Computed values

[PBEsol on HSE06 geometries] monoclinic ZrO2 (P21/c), Cl on O's site next to interstitial F, charge +1, spin 1/2, on the O site with 3 Zr at a mean 2.09 Å, about C1 symmetry, nucleus: O with 3 Zr at 2.18 to 2.37 Å and 1 Cl at 2.21 Å, with the most spin (remark: this charge is never the stable one): ¹⁷O Fermi contact term = -33.2 MHz, anisotropic ¹⁷O hyperfine coupling constant b (A∥ = a + 2b) = -84.2 MHz, electric quadrupole interaction constant eQV_zz/h of O-17 = -7.48 MHz, net spin within the atom's Voronoi cell = 0.535 electrons
[DFT-HSE06] HfZrO4 (Pc), Sc on Hf's site, polar orthorhombic phase, Hf and Zr in alternate (001) planes, charge 0, spin 1/2, about C1 symmetry, nucleus: O with 2 Zr at 2.11 to 2.22 Å, 1 Hf at 2.12 Å and 1 Sc at 2.32 Å, 2.77 Å from the atom with the most spin (remark: a lower, rearranged state exists): ¹⁷O Fermi contact term = -4.42 MHz, anisotropic ¹⁷O hyperfine coupling constant b (A∥ = a + 2b) = -4.09 MHz, electric quadrupole interaction constant eQV_zz/h of O-17 = -1.46 MHz, η_EFG = 0.32, net spin within the atom's Voronoi cell = 0.021 electrons, s-projected spin magnetization within the atom's PAW sphere = 0.001 electrons
[DD-PBE0 on HSE06 geometries] m-hafnium dioxide, C–Ti defect pair (C_O–Ti_Hf), charge -1, spin 1/2, on the O site with 4 Hf at a mean 2.20 Å, about C1 symmetry, nucleus: O with 3 Hf at 2.04 to 2.15 Å, 2.93 Å from the atom with the most spin (remark: this charge is never the stable one): ¹⁷O Fermi contact term = -8.29 MHz, anisotropic ¹⁷O hyperfine coupling constant b (A∥ = a + 2b) = -4.03 MHz, electric quadrupole interaction constant eQV_zz/h of O-17 = -0.71 MHz, net spin within the atom's Voronoi cell = 0.028 electrons
[PBEsol on HSE06 geometries] α-aluminium oxide (R-3c), F–N defect pair (F_O–N_O), charge -1, spin 1/2, about C1 symmetry, nucleus: O with 4 Al at 1.84 to 2.09 Å, 2.09 Å from the atom with the most spin (remark: this charge is never the stable one): ¹⁷O Fermi contact term = -64.4 MHz, anisotropic ¹⁷O hyperfine coupling constant b (A∥ = a + 2b) = -2.97 MHz, electric quadrupole interaction constant eQV_zz/h of O-17 = 2.21 MHz, net spin within the atom's Voronoi cell = 0.031 electrons
[PBEsol on HSE06 geometries] rutile GeO2 (P42/mnm), Cu on Ge's site, charge +1, spin 2, about C2v symmetry, nucleus: O with 1 Cu at 1.98 Å and 2 Ge at 1.98 to 2.04 Å, 1.98 Å from the atom with the most spin, mean of 2 alike (remark: not a gapped ground state in this method): ¹⁷O Fermi contact term = -15.2 MHz, anisotropic ¹⁷O hyperfine coupling constant b (A∥ = a + 2b) = -11.8 MHz, electric quadrupole interaction constant eQV_zz/h of O-17 = -0.48 MHz, net spin within the atom's Voronoi cell = 0.594 electrons
[DD-PBE0 on HSE06 geometries] rutile titania (P4_2/mnm), Cr at the Ti position (Cr_Ti), charge 0, spin 1, about C2 symmetry, nucleus: O with 2 Ti at 1.90 to 1.91 Å and 1 Cr at 2.08 Å, 2.08 Å from the atom with the most spin: ¹⁷O Fermi contact term = 1.60 MHz, anisotropic ¹⁷O hyperfine coupling constant b (A∥ = a + 2b) = 0.59 MHz, electric quadrupole interaction constant eQV_zz/h of O-17 = -2.25 MHz, net spin within the atom's Voronoi cell = -0.004 electrons
[DFT-HSE06] beta-Ga2O3 (C2/m), Fe on Ga's site next to Zn on Ga's site, charge +1, spin 3/2, on the Ga site with 4 O at a mean 1.84 Å and the Ga site with 6 O at a mean 2.00 Å, about C1 symmetry, nucleus: O with 1 Fe at 1.81 Å and 2 Ga at 1.93 to 2.07 Å, 1.81 Å from the atom with the most spin (remark: the ground state is unsure): ¹⁷O Fermi contact term = -7.30 MHz, anisotropic ¹⁷O hyperfine coupling constant b (A∥ = a + 2b) = 7.78 MHz, electric quadrupole interaction constant eQV_zz/h of O-17 = -6.79 MHz, η_EFG = 0.74, net spin within the atom's Voronoi cell = 0.050 electrons, s-projected spin magnetization within the atom's PAW sphere = 0.002 electrons
[DFT-HSE06] α-quartz silicon dioxide (P3_221), Ge–K defect pair (Ge_Si–K_i), charge 0, spin 1/2, about C1 symmetry, nucleus: O with 1 Si at 1.60 Å, 1 Ge at 1.86 Å and 1 K at 2.46 Å, 1.86 Å from the atom with the most spin (remark: this charge is never the stable one): ¹⁷O Fermi contact term = -52.2 MHz, anisotropic ¹⁷O hyperfine coupling constant b (A∥ = a + 2b) = -6.77 MHz, electric quadrupole interaction constant eQV_zz/h of O-17 = -6.28 MHz, η_EFG = 0.27, net spin within the atom's Voronoi cell = 0.045 electrons, s-projected spin magnetization within the atom's PAW sphere = 0.006 electrons
[DFT-HSE06] magnesia (MgO) (Fm-3m), Ga–Ti defect pair (Ga_Mg–Ti_Mg), charge 0, spin 1/2, about C2v symmetry, nucleus: O with 1 Ga at 2.08 Å and 5 Mg at 2.12 to 2.15 Å, 4.35 Å from the atom with the most spin, mean of 2 alike (remark: this charge is never the stable one): ¹⁷O Fermi contact term = 17.1 MHz, anisotropic ¹⁷O hyperfine coupling constant b (A∥ = a + 2b) = 1.82 MHz, electric quadrupole interaction constant eQV_zz/h of O-17 = -1.91 MHz, η_EFG = 0.02, net spin within the atom's Voronoi cell = -0.013 electrons, s-projected spin magnetization within the atom's PAW sphere = -0.002 electrons